Computed values

- monoclinic Ag$_3$Zn (C2/m, monoclinic): r2SCAN spectral reflectance R(λ) at 450 nm 65 %, spectral reflectance R(λ) at 550 nm 89 %, spectral reflectance R(λ) at 633 nm 92 %, spectral reflectance R(λ) at 650 nm 92 %